Calculated properties

Calculations on the aqueous cleavage of the Si-Si bond of SiH3-SiH3 (a cluster model of silicon) by HF with acetic acid (3 further explicit waters, etchant at 1 mol/L, its parts already together, direct path with no adduct) with ωB97M-V/SMD//B3LYP-D4 (remark: this method missed its lab check) yield a Gibbs free energy barrier at 25 °C (largest rise from the reactants or any preceding minimum) of 103.1 kJ/mol and a per-bond log10 TST rate (rate in s⁻¹) for 1 M preassociated etchant at T = 25 °C of -5.3.
Calculations on the loss of H⁺ from [Ru(OH)2(H2O)4]⁺ to give [Ru(OH)3(H2O)3] in water with r2SCAN-D4/SMD//B3LYP-D4 with 12 explicit outer waters (remark: the same calculation in ωB97M-V/SMD missed its lab check; the method's mean absolute error on like measurements is 2.6 log units) yield a −log Ka at 25 °C of 6.6.
With HSE06, we obtain for the Hf_Si defect in 3C-silicon carbide an only stable charge state of 0.00 e.
With r2SCAN, we obtain for the H_i–Mg_Al center in α-aluminium oxide [R-3c, No. 167] (most stable geometry for each charge state) (remark: the supercell may bias an open shell's anisotropy; not checked against measurements) a slope of defect formation energy vs. (001) biaxial tensile strain, charge state +2, Fermi level at VBM of -98 meV/%, a dE_f/dε for uniaxial stress ∥ [100] (ε > 0 in tension, q = +2, EF = E_VBM, min. over orientations) of -51 meV/% and a strain coefficient of the formation energy (tension positive) for uniaxial loading along [100] with free lateral relaxation, most positive over orientations, charge +2, Fermi level at EV of -23 meV/%.
With r2SCAN, we obtain for an O atom (neighbours Ga at 1.85 Å (which has 4 O), In at 2.11 Å (5 O), In at 2.21 Å (6 O); 2.43 Å from the defect) at interstitial H (charge 0; as H on metal; nearest metals Zn at 1.7 Å, In at 2.1 Å, Ga at 2.7 Å, Zn at 2.8 Å and Ga at 3.0 Å) in melt-quenched amorphous InGaZnO4 (quench rate 270 K/ps) (remark: a learned potential made the glass; the structure isn't a minimum in HSE06; this form is never the stable one in HSE06) a s-projected atomic spin population (PAW sphere) of 0.003 electrons and an on-site p spin magnetisation within the PAW radius of 0.141 electrons.
Calculations on the splitting of the SiF-Si bond by OH⁻ at a (111)-type corner atom of a water-solvated ten-atom silicon cage with dangling bonds saturated by hydrogen (3 additional explicit water molecules, 1 M etchant, associative mechanism) with PBE0-D3(BJ)/SMD//B3LYP-D4 (remark: this method missed its lab check; the change with temperature is unreliable) yield a log10 of the pseudo-first-order Eyring rate constant per bond in s⁻¹ at 80 °C and 1 mol/L etchant of 3.6.
Calculations on an isolated Mo adatom on Cu(100) with 25% Ti in the top layer with PBEsol (remark: the adatom is metastable, as it's lower once it enters or rearranges the surface; the added element's arrangement is assumed) yield a shortest adatom–Ti bond length at the global-minimum site of 2.05 Å, a perpendicular height over the clean surface's highest atom, in the most favorable site of 1.30 Å, a Bader charge at the lowest-energy site of -0.01 e and an absolute Hirshfeld spin moment of the adatom at its most stable site of 0.08 μB.
Calculations on Cl⁻ production by DEA to gas-phase SbCl5 with SbCl4 as the neutral fragment with r2SCAN-D4//ωB97X-D3(BJ) (remark: not checked against measurements) yield a thermochemical threshold at 0 K of -1.26 eV.
With RPBE + transition-state theory with a kT/h prefactor, we obtain for a regular Si-O bond near the interface of HfO2/SiO2 on Si(001) (1.7 Å into the amorphous SiO2 from interface 1, the upper (001) face of Si against SiO2, total charge 0, reaction: among the atoms of Si-O + H2, a step that breaks Hf-H and H-H and forms O-H and Si-H) (remark: one path at one site in one model; a more direct path may be much lower; not checked against measurements) a log10 of the forward rate constant (s⁻¹) from the ZPE-corrected barrier at 125 °C of -24.0, a log10 of the forward rate constant (s⁻¹) from the ZPE-corrected barrier at 400 °C of -8.7, a log10 of the reverse-reaction rate per second with zero-point vibrational energy correction, 125 °C of 3.2 and a log10 of the reverse-reaction rate per second with zero-point vibrational energy correction, 400 °C of 7.4.
With RPBE, we obtain for an Ru adatom on the (11-21) surface of hcp Ru (ideal truncation of the bulk crystal) (remark: not checked against measurements; this ideal face wouldn't be stable in equilibrium) an energy of formation relative to the bulk of 0.11 eV.
Calculations on wurtzite Al0.75Sc0.25N with Zr on 18.8% of the cation sites and compensating vacancies on 6.25% of the cation sites (stress-free, one quasi-random Al24Sc12Zr9N48 cell) with r2SCAN yield a vL along c at constant D of 7.39 km s⁻¹.
With B2GP-PLYP-D3(BJ)//ωB97X-D3(BJ), we obtain for the gas-phase ion-pair formation e⁻ + CH2NMe2 → CH3N(CH)CH3⁺ + H⁻ + e⁻ (parent molecule: dimethylaminomethyl radical) (remark: not checked against measurements) a thermochemical threshold at 0 K of 9.87 eV.
With transition-state theory on r2SCAN+rVV10, we obtain for the reaction SiH2I2 → SiH2I* + I* (opening one of the surface's Si-Si bonds) on 2×1-reconstructed Si(100) with both atoms of each dimer terminated by one H apiece (surface cell area 1.18 nm², p = 10 Pa) (remark: this method missed its lab check on sticking probabilities; with estimated vibrations) a log10 of the prefactor of the reaction from the adsorbed state in s⁻¹ at 250 °C of 13.1 and a log10 of the rate constant from the adsorbed state in s⁻¹ at 250 °C of -4.9.
With PBE0-D3(BJ)//ωB97X-D3(BJ), we obtain for gaseous Mo(SiMe3)F5 (name: pentafluoro(trimethylsilyl)molybdenum) (remark: not checked against measurements; the neutral has a lower form) an ionisation energy (vertical) of 9.50 eV, an adiabatic ionization energy (AIE) including structural rearrangement of the cation of 6.29 eV and an EA_v of 2.35 eV.
Calculations on orthorhombic WOI3 [Pnnm, No. 58] with r2SCAN+rVV10//rev-vdW-DF2 (remark: open d shells are described poorly without a U; only collinear orders in a small cell were searched) yield a total magnetization per formula unit of 0.00 μB and a largest local moment of 0.77 μB.
Calculations on hexagonal Au2Ba [P6/mmm, No. 191] (at the r2SCAN equilibrium geometry) with LAK yield a ⟨vF⟩ of 8.66 ×10⁵ m/s.
With ωB97M-V//ωB97X-D3(BJ), we obtain for the gas-phase dissociation AlMe(OEt) → Al(OEt) + CH3 (remark: not checked against measurements) a bond strength (BDE, 0 K) of 1.24 eV.
With RPBE on r2SCAN+rVV10 geometries, we obtain for single Co atom on freestanding graphene containing a C monovacancy at 4% biaxial tension (remark: the same calculation in r2SCAN+rVV10 missed its lab check) a binding strength at the deepest site, measured from the isolated atom (positive if bound) of 7.54 eV, an energy at the penetration transition state, referenced to the free atom of -5.98 eV, a ΔE at the most stable site, relative to an adatom on the defect-free sheet of -6.74 eV and an energy at the top of the pass-through path measured from the adatom state on the pristine monolayer of -5.17 eV.
Calculations on the reaction 1/2 H2(g) → H(surface) on InP(110) surface carrying 1.4 adsorbed hydrogen atoms per nm², with no adsorbates beforehand (periodic surface cell, 1.47 nm² in area) with RPBE//r2SCAN+rVV10 (remark: r2SCAN+rVV10 missed its lab check on metals) yield a mean ΔE_rxn from zero up to this coverage of -0.12 eV.
With HSE06 ΔSCF on r2SCAN+rVV10 geometries, we obtain for a C atom (in C2H5; bonded to 2 H and C, and to Si of the surface) of reacted AlEt3 (split into C4H10Al (on Ge) and C2H5 (on Si)) on dimerized (100) surface of Si0.5Ge0.5 with (2×1) periodicity and one hydrogen atom adsorbed on each dimer atom (coverage = 0.82/nm2) (remark: not checked against measurements; one random arrangement of the alloy; other products may be lower) a ΔBE(C 1s) vs. C bonded to 2 H, C and Al in AlEt3(g) of 0.11 eV.
With r2SCAN+rVV10, we obtain for the P21/c phase of ZrO2 (polar-phase (101) in-plane lattice, ε∥ = +2%, this phase in its lowest-energy epitaxial orientation) a Zr effective coordination number of 6.7, a mean bond distance of Zr to its bonded neighbours of 2.126 Å, an O effective coordination number of 3.4 and a mean bond distance of O to its bonded neighbours of 2.122 Å.
Calculations on a surface O atom (bonded to 4 La; 1.0 Å below the adsorbate-free surface's top heavy atom) beside the adsorbed product of the step SiMe3(NMe2) → SiMe3* + NMe2* on clean hexagonal La2O3(0001) (coverage = 0.83/nm2) with PBEsol ΔSCF on r2SCAN+rVV10 geometries (remark: its lab check passed, but had no case like this; the substrate's O line converged slowly; the product may have lower forms; a little less sure, as it converged slowly) yield an O 1s core-level shift with respect to the substrate line of -0.18 eV.
Calculations on an In atom (bonded to 6 O; 2.96 Å from the defect) at interstitial H (charge +1; as a hydroxyl; nearest metals In at 2.6 Å, In at 2.6 Å, In at 3.0 Å, In at 3.1 Å and In at 3.2 Å) in a-In–Ga–Zn–O with cation ratio In:Ga:Zn = 10:1:1 with LAK on r2SCAN geometries (remark: such values missed their lab check, which had only other elements; a learned potential made the glass; includes a lasting rearrangement of the glass) yield a ¹¹⁵In NQCC (C_Q) of 220 MHz.
Calculations on a Ga atom (neighbours O at 1.78, 1.82 and 1.83 Å; nearest metal Ga at 3.18 Å; 2.06 Å from the defect) at an O vacancy (charge +1; the missing O was bonded to 3 Ga; nearest metals Ga at 1.7 Å, Ga at 2.1 Å, Ga at 2.4 Å, Ga at 3.4 Å and In at 3.6 Å) in a-In–Ga–Zn–O with cation ratio In:Ga:Zn = 1:4:1 with HSE06 on r2SCAN geometries (remark: a learned potential made the glass; this form is never the stable one in HSE06) yield a s-projected atomic spin population (PAW sphere) of 0.043 electrons, an on-site p spin magnetisation within the PAW radius of 0.059 electrons and an on-site d spin population (PAW sphere) of 0.009 electrons.